First-principles data

| formula | space group | case | theory | remark | result |
|---|---|---|---|---|---|
| quartz (SiO2) | P3_221 | Mg-N pair (Mg_Si–N_O), q = -1, S = 1, approximate C1 symmetry | r2SCAN on HSE06 geometries | - | spin population summed over all Mg atoms 0.00 electrons; spin population summed over all N atoms 1.78 electrons; spin population summed over all O atoms 0.20 electrons; spin population summed over all Si atoms 0.02 electrons |
| decomposition SiH3I* → SiH3* + I* over MnP-structured RhSi (011), Si termination, axes b < a < c | - | - | harmonic transition-state theory on rev-vdW-DF2 | this method missed its lab check on barriers; no saddle was found on the path | log10(k_rev/s⁻¹) at 300 °C, per site at unit coverages 1.7; log10 of the probability of reaction per surface impingement from the gas at 300 °C 0.0 |